Calculated properties

Y₂BiO₂ [P3̄m1, #164] by DFT-r2SCAN => net magnetic moment μ 0.0 μ_B/atom